Calculated properties

HSE06 predicts that RbCdAs [P63/mmc] has a calculated bandgap of 0.4 eV.
r2SCAN predicts that GaSn2TaO6 [#146] has a calculated bandgap of 2.5 eV.
r2SCAN gives Co5Ga [#12] a calculated bandgap of 0.0 eV.
HSE06 predicts that Hf3PdPtAuAl2Sb [#156] has a calculated bandgap of 0.7 eV.